Simulation summary

formula	case	method	remark	result
α-cristobalite SiO2(101) with a single-silanol density of 4.9 nm⁻²	reaction Sn-O-H* + Sn(NMe2)4 → Sn-O-Sn(NMe2)3* + HNMe2 (next cycle's ligand exchange; following O-H* + SnCl4 → O-SnCl3* + HCl and then O-SnCl3* + H2O → O-SnCl2(OH)* + HCl and then O-SnCl2(OH)* + H2O → O-SnCl(OH)2* + HCl and then O-SnCl(OH)2* + H2O → O-Sn(OH)3* + HCl; the grafted Sn is bonded to one O and one OH of the surface), 1.63 nm² surface cell	RPBE//r2SCAN+rVV10	not checked against measurements; the starting surface has a lower form	adsorption energy E_ads of the reactant (negative = exothermic) 0.27 eV; reaction energy with reactants and products at infinite separation -0.24 eV; E(separated products) − E(separated reactants) at the best site found -0.54 eV; E(adsorbed products before desorption) − E(separated reactants) -0.58 eV; desorption energy of the gas-phase product 0.34 eV
bare m-HfO2(-111)	band of the Hf-Cl stretch of Cl bonded to Hf (one mode per cell) at the reacting site after the step MoCl5 → MoCl4* + Cl*, 1.3 nm² supercell	rev-vdW-DF2	not checked against measurements; the product may have lower forms; less sure, as it couples to atoms that were held	per-cell infrared absorption intensity for light polarized normal to the surface 15 km/mol